Computed values

Compound  Case  Functional  Remark  Hirshfeld charge of the As atom (in the top atomic layer) [e]  Hirshfeld charge of the As atom (in the second atomic layer) [e]  Hirshfeld charge of the As atom (in the third atomic layer (between the dimer rows)) [e]  Hirshfeld charge of the As atom (in the third atomic layer (under a dimer row)) [e]  Hirshfeld charge of the As atom (in the fourth atomic layer (between the dimer rows)) [e]  Hirshfeld charge of the As atom (in the fourth atomic layer (under a dimer row)) [e]
clean Si(001)-2×1, strained by −1.5% in its plane  neutral As atom on Si's site, A_cell = 2.29 nm²  r2SCAN+rVV10  a carrier lies partly on the slab's underside  -0.04  0.01  0.04  0.03  0.04  0.02